formula	case	functional	remark	E_seg vs. substitutional solute in bulk Ir (E_seg < 0: segregation favored) [eV]
F impurity at the Sigma 11 (113) symmetric tilt boundary about [1-10] in fcc Ir	substituting for Ir 0.6 Å from the boundary plane, one solute atom per 0.86 nm²	DFT (r2SCAN)	this method missed its lab check	-1.23